Computed values

Within GFN1-xTB (tight binding), α-Ti (P63/mmc) (+1% biaxial strain in the (0001) plane) (remark: without LO-TO splitting) is found to have a highest optical phonon frequency at Γ of 306 cm^-1. Within PET-OMat-S (machine-learned potential), Zn7Cu3 (C2) is found to have a volume per atom of 13.6 Å3/atom. Within PBE, K2Al2SO3 (R-3m) is found to have a density of 2.173 g/cc, a ⟨dNN⟩ of 2.213 Å, a unit-cell parameter a of 5.738 Å, a unit-cell parameter c of 17.06 Å and an average nearest-neighbor distance at the 23-coordinate K site of 3.736 Å. Zn4SSe2Te (P3m1) (+2.4% biaxial strain in the (0001) plane, other dimensions held) was studied in PBE, where its calculated band gap Eg equals 0.28 eV. Within PBEsol, the Mn-Fe-Co-Ni compound MnFeCo3Ni3 (P4mm) (-1% [110] uniaxial strain) is found to have a magnetic moment of 1.32 μ_B/atom. M'-yttrium tantalate (P2/c) (+3% biaxial strain parallel to (100), zero out-of-plane strain) was studied in PBE, where its hole eff. mass (directional harmonic avg.) equals 2.377 m0. Within r2SCAN, YSc2N3 (Cmcm) is found to have a calculated direct band gap of 0.503 eV. RbKCl2 (P4/mmm) (-2.4% uniaxial strain along [001]) was studied in PBE, where its average lateral strain equals 0.273 %.